Compound, Symmetry, Case, Theory, Result
orthorhombic ordered Ge0.5Si0.5O2, No. 20, "(110) surface plane, 15.2 Å film", PBE, CBM depth below vacuum 4.30 eV
tetragonal CaZnF4, No. 88, "(001) surface plane, 11.2 Å film", PBE, IP 8.31 eV
Bi8TeSe3, P3m1, "In substituting for Bi (site 6 of 8), 1 in 32", PBE+D3(BJ), unit-cell edge length a 4.208 Å; c 24.20 Å; average distance from the impurity site to the 6 nearest atoms 3.234 Å; volumetric strain based on volume per atom -0.330 %
Bi2Sb2SeTe5, Cm, "(010) surface, 8.6 Å film", PBEsol, "calculated direct gap E_g,dir 0.494 eV"